ZnSe (zinc monoselenide) in P42/mnm, #136 was studied in rSCAN, where its total energy per atom referenced to the zinc-blende (B3) structure equals 53.66 meV atom⁻¹.